First-principles data

- Ge(GeH3)2(OH)-GeH3 + HF reaction in water (Ge-Ge cleavage, Ge cluster model), 3 extra explicit H2O, [etchant] = 1 M, direct route, no adduct: LC-ωPBE-D3(BJ)/SMD//B3LYP-D4 (remark: this method missed its lab check; in ωB97M-V/SMD it lies below a neighboring minimum, so is no barrier from that side) free energy of the hydrogen-transfer transition state TS2 with respect to the isolated reactants at 25 °C 139.3 kJ/mol
- 4-layer stack of MoSi2N4 in AbBcBbA BcCaCcB CaAbAaC AbBcBbA stacking, registry given bottom first, anions in caps: LDA (remark: not checked against measurements; the LDA lacks long-range dispersion) Eb per interface 9.08 meV/Å²
- a-HfO2 on monolayer WSe2, Hf atom (bonded to 8 O at 2.06 to 2.31 Å; 5.6 Å into the amorphous HfO2 from the interface) in a stack: HSE06 on HSE06+D3(BJ) geometries (remark: one small model of the interface) Hf IAO charge (ground state) 1.54 e
- zinc blende Al0.83Sc0.17N with Lu on 12.5% of the cation sites, stress-free, one quasi-random Al34Sc8Lu6N48 cell: PBEsol (remark: the same calculation in HSE06 missed its lab check) theoretical electronic band gap (counting any defect levels) 2.8 eV
- InGaZnO4 (amorphous, low density, 5.53 g/cm³), O atom (bonded to 1 In, 2 Ga and 1 Zn; 2.62 Å from the defect) at interstitial H (charge -1; as H on metal; nearest metals Zn at 1.8 Å, In at 1.9 Å, Ga at 2.6 Å, Zn at 2.7 Å and Ga at 3.4 Å): LAK on r2SCAN geometries (remark: such values missed their lab check; a learned potential made the glass; usually not the lowest form at this charge; the sign means little, as η is near 1) ¹⁷O QCC (C_Q) 2.70 MHz
- MoCl4 adsorbed on the Si-terminated (10-11) surface of hexagonal MoSi2: detailed balance with unit sticking on optB88-vdW//rev-vdW-DF2 (remark: the same calculation in rev-vdW-DF2 missed its lab check on binding energies; the surface itself rearranges; some starts fell apart, so it may be short-lived) base-10 logarithm of the desorption rate constant in s⁻¹ at 200 °C -6.9, base-10 logarithm of the desorption rate constant in s⁻¹ at 300 °C -2.5, base-10 logarithm of the desorption rate constant in s⁻¹ at 400 °C 0.5
- Si(100)-(2×1) passivated with one H per dimer atom (two per dimer), etch step F2(g) → 2 F (together on a further Si), with the surface's Si-Si and Si-H parted (the first reaction of F2 near the Si-Si dimer bond of (*Si)2(*SiH)SiF), 1.18 nm² supercell: r2SCAN+rVV10 (remark: the saddle may be that of another motion) change in zero-point energy from the adsorbed state to the transition state -0.01 eV, ΔZPE of the transition state relative to the separated reactants -0.01 eV
- H at the Σ13 (431)[-111] symmetric tilt grain boundary in fcc Cu, interstitial, 3.07 solute atoms per nm²: r2SCAN + Landauer transport (remark: this method missed its lab check on pure metals' clean boundaries; the solute changed the boundary's structure; may not be converged) change in specific resistance relative to the clean grain boundary 0.076 fΩ m², specific resistance 0.218 fΩ m², average reflection probability R 20.1 %, ballistic Landauer conductance per unit area 0.9241 ×10¹⁵ S/m²
- benzaldehyde adsorbed on α-cristobalite SiO2(101) with 2.4 OSiMe3 and 2.4 OH per nm², molecularly adsorbed at 0.61 per nm²: r2SCAN+rVV10 (remark: distant slab atoms move, so it may depend on the cell's size; one of several forms of this termination; at best metastable, as a reacted form is lower in r2SCAN+rVV10) substrate deformation energy E_def,sub 0.23 eV, adsorbate preparation energy 0.03 eV, interaction energy of the strained adsorbate and surface in the distortion/interaction analysis -1.06 eV, E_ads,nl (nonlocal dispersion part of the adsorption energy) -0.42 eV
- Y adatom on free-standing graphene with a tetravacancy (one C and its three nearest neighbours removed): rev-vdW-DF2 on r2SCAN+rVV10 geometries (remark: the same calculation in r2SCAN+rVV10 missed its lab check) binding strength at the deepest site, measured from the isolated atom (positive if bound) 5.18 eV, energy at the penetration transition state, referenced to the free atom -4.43 eV, energy at the most stable site relative to an adatom on the pristine sheet -3.49 eV, energy change from an adatom on the pristine sheet to the transition state for crossing the sheet -2.73 eV
- clean surface of amorphous HfO2, reaction Hf(OCH3)4* + 4 H* (on O) → Hf vacancy holding 4 H + Hf(OCH3)4(g) at a top Hf atom (originally bonded to 5 O), 1.19 nm² supercell: ωB97M-V//r2SCAN+rVV10 (remark: not checked against measurements; a state may be metastable; one patch of a glass that a learned potential made) etch product desorption energy 3.80 eV
- amorphous Ga2O3, Ga atom (with a share of the trapped electrons; neighbours O at 1.86, 1.89 and 1.94 Å; nearest metal Ga at 2.41 Å; 3.6 Å from the defect) at an O vacancy holding one H (charge -1; as H on metal; the missing O was bonded to 4 Ga; nearest metals Ga at 1.9 Å, Ga at 2.1 Å, Ga at 2.2 Å, Ga at 2.3 Å and Ga at 3.2 Å): r2SCAN (remark: not checked against measurements; a learned potential made the glass; metals trap two of the electrons, and in HSE06 such forms are almost never as stable as charge +1; without the cell's charged background, about 0.2 eV higher per unit of positive charge; with the core hole its sign may differ) initial-state Ga 1s core-level binding energy shift relative to the Ga average in the defect-free film -0.08 eV, initial-state chemical shift of the Ga 1s XPS binding energy from the same atom's defect-free value -0.29 eV
- 2H-tungsten(IV) selenide, vacancy–Cl defect pair (V(Se)–Cl(Se)), 2H polytype, at the measured lattice, charge +1, atom: W with 1 Cl at 2.43 Å and 4 Se at 2.52 to 2.53 Å, 2.4 Å from the defect: HSE06 ΔSCF on r2SCAN geometries (remark: such values missed their lab check, which had only other elements) W 4f XPS chemical shift relative to the defect-free host 0.70 eV
- the aqueous equilibrium [Ge(OH)3(H2O)2]⁺ ⇌ [Ge(OH)4] + H2O + H⁺: r2SCAN-D4/SMD//B3LYP-D4 with no outer waters and a literature proton hydration energy (remark: the same calculation in ωB97M-V/SMD missed its lab check; the method's mean absolute error on like measurements is 4.0 log units) dissociation constant (pKa, 25 °C) -8.9
- Ga dangling bond (backed by three N) with added OH near the interface of SiO2 on the polar faces of GaN, Ga-face GaN(0001)/SiO2, interface no. 1, 0.7 Å on the GaN side: r2SCAN (remark: one site in one model; a metastable level in HSE06; a lower structure may be missing; the defect moves or rebonds away from this site; the same calculation in HSE06 missed its lab check) E(+2/+1) − EV, with EV of GaN 1.88 eV
- amorphous indium zinc oxide with an atomic In:Zn ratio of 1:2, O atom (bonded to 2 In and 2 Zn; 1.49 Å from the defect) at interstitial H (charge +1; as a hydroxyl; nearest metals Zn at 2.4 Å, Zn at 2.6 Å, Zn at 2.6 Å, Zn at 2.6 Å and Zn at 2.7 Å): LAK on r2SCAN geometries (remark: such values missed their lab check; a learned potential made the glass; the structure isn't a minimum in HSE06) ¹⁷O QCC (C_Q) 4.05 MHz